Formula	Case	Theory	Remark	Hf 4f7/2 binding energy shift relative to the substrate peak [eV]
bare monoclinic HfO2(-111)	surface Hf atom (bonded to 6 O, and to C of the adsorbate; 0.8 Å below the adsorbate-free surface's top heavy atom) beside intact adsorbed AlMe3, coverage 0.76 per nm²	HSE06 ΔSCF on r2SCAN+rVV10 geometries	its lab check passed, but had no case like this; less sure for a transition metal in a compound	0.04